First-principles data

At the DFT (LDA) level, Fe$_{4}$PtPdNi$_{2}$ (Cmmm, no. 65) (remark: doubtful) shows a MAE per atom (> 0 for easy axis) of -0.063 meV atom⁻¹ and a volumetric magnetocrystalline anisotropy K$_{mc}$ (positive for easy axis, negative for easy plane) of -0.860 MJ/m³.
According to RPA@r²SCAN, carbon diselenide (CSe$_{2}$) (P$\bar{3}$m1, no. 164) has a formation energy per atom of 1.46 eV atom⁻¹.